First-principles data

GaInPAs in Pmm2, No. 25, (010) surface plane, 10.2 Å film by DFT-r2SCAN -> EA 4.15 eV
CrV3Se8 in R-3m, No. 166 by DFT-r2SCAN (remark: doubtful: it includes the strain energy of another functional's geometry) -> heat of formation -0.78 eV per atom
Bi2ScBa3O9 in P-3m1, No. 164 by SCAN -> D(E) averaged from about 0.4 eV below to about 0.4 eV above E_F 0.100 states/eV per atom
Rh2WMg in P4/mmm, No. 123 by DFT (LDA) -> bulk elastic modulus 195 GPa